DFT (r2SCAN) run on HfCuPb (P63/mmc) (remark: doubtful) finished: density of states N(E) averaged over approximately EF ± 0.2 eV = 0.337 states/eV per atom
hybrid DFT (HSE06) run on Ba₃N₂ (P-3m1, No. 164) finished: calculated band gap = 0.00 eV
DFT (LDA) run on α-AgGaO₂ finished: calculated direct band gap = 2.110 eV [measured: AgGaO2 (β, cristobalite structure, Pna21): band gap 2.18 eV]
PBEsol+DMFT run on VCu₃ (P6₃/mmc, No. 194) finished: maximum PM-phase persistent d-shell moment = 3.035 μ_B, max. instantaneous d moment = 3.350 μ_B
hybrid DFT (HSE06) run on Cs₂GeCl₅Br (I4mm, No. 107), +3% strain along [001], no Poisson relaxation finished: calculated direct band gap = 3.355 eV, total energy per atom referenced to zero strain = 0.875 meV per atom, applied uniaxial stress (σ > 0 for tension) = 0.369 GPa
DFT-PBEsol run on Ag₁₂CuAu (Cmmm, No. 65), -1% [100] uniaxial strain finished: density of states N(E) averaged over approximately EF ± 0.4 eV = 0.265 states/eV per atom
vdW-DF2 run on Mn2Pd5Si (Pbam), on the lattice of Mn2Ni5Si finished: magnetic moment per atom = 1.06 μB/atom
DFT (r2SCAN) run on CaNiSi₂ (R-3m, No. 166) finished: formation energy from the elements = -0.60 eV per atom
hybrid DFT (HSE06) run on CdZrF6 (Cmme) finished: strong optical absorption onset E_onset at 10 μm⁻¹ = 8.206 eV, R(589 nm) = 4.731 %, refractive index at a wavelength of 589 nm = 1.556, extinction coefficient k at 589 nm = 0.000, refractive index at a wavelength of 193 nm = 1.708, extinction coefficient k at 193 nm = 0.000
optB88-vdW run on C20H17ClN2O4 (P1), at 1.5 GPa finished: calculated direct band gap = 3.023 eV
DFT (r2SCAN) run on Cd₃Zn₂Se₃TeS (Cm, No. 8) finished: hole effective mass (harmonic mean over directions) = 0.524 m0
MS0 run on Nb7Mo (P4/mmm) finished: density of states N(E) averaged over approximately EF ± 0.2 eV = 1.255 states/eV per atom
r²SCAN+D3(BJ) run on CSe₂ (R-3c, No. 167) finished: average volume per atom = 29.4 A^3/atom
GFN1-xTB (tight binding) run on Pd₈Tl (I4/mmm, No. 139) finished: bulk modulus = 122 GPa
hybrid DFT (HSE06) run on Mg₃S₂Te (P-3m1, No. 164), -2% [11-20] uniaxial strain finished: calculated band gap = 0.61 eV
DFT (r2SCAN) run on Os₅Sn₂Si (I4/mmm, No. 139) finished: formation energy from the elements = 0.45 eV per atom